Simulation summary

When an O atom (bonded to 1 In, 1 Ga and 2 Zn; 3.86 Å from the defect) at interstitial H (charge -1; as H on metal; nearest metals Zn at 1.7 Å, In at 2.0 Å, Zn at 2.1 Å, Ga at 2.7 Å and Ga at 3.4 Å) in amorphous InGaZnO4 (cooled at 270 K/ps) is calculated with r2SCAN meta-GGA (remark: not checked against measurements; a learned potential made the glass; usually not the lowest form at this charge; without the cell's charged background, about 0.2 eV higher per unit of positive charge; with the core hole its sign may differ), the initial-state chemical shift of the O 1s binding energy from its mean in the defect-free film is 0.18 eV and the initial-state chemical shift of the O 1s XPS binding energy from the same atom's defect-free value is 0.03 eV.